First-principles data

At the HSE06 level, Zr₃ScAu₄ [I4mm, tetragonal] (remark: doubtful: the cell and its end members may not have kept one structure) shows an energy relative to the composition-weighted average of ZrAu and ScAu in their P4/nmm forms of 20.97 meV/atom.